AM05 run on SrPtZn (space group Pnma), (010) surface, 8.9 Å film finished: work function = 2.48 eV
mTASK run on Y3Pt2Ga4(110) surface (space group C2/m), d_slab = 7.9 Å finished: work function = 3.26 eV